Computed values

formula; system; method; remark; C_Q(¹⁷O) [MHz]; electric-field-gradient (EFG) asymmetry η
low-density amorphous InGaZnO4 (5.53 g/cm³); O atom (bonded to 2 In, 1 Ga and 1 Zn at 1.86 to 2.40 Å), pristine, quenched model 4; r²SCAN; "such values missed their lab check; a learned potential made the glass; the sign means little, as η is near 1"; -1.78; 0.97